Computed values

We ran DFT-PBEsol on the (100) facet of NiFeHf6 (space group I4/mmm, tetragonal) (film 8.9 angstroms in thickness) and found that its work function is 3.9 eV.